{"formula": "polar orthorhombic HfO2", "sg": "Pca2_1, #29", "case": "silicon at the hafnium position neighboring an oxygen vacancy, charge +1, spin 1/2, on the O site with 4 Hf at a mean 2.18 Å, about C1 symmetry, nucleus: Hf with 6 O at 2.05 to 2.24 Å, 3.37 Å from the atom with the most spin", "xc": "r²SCAN on HSE06 geometries", "remark": "the electron may be partly the host's own", "N↑ − N↓ in the atom's Voronoi cell [electrons]": 0.148}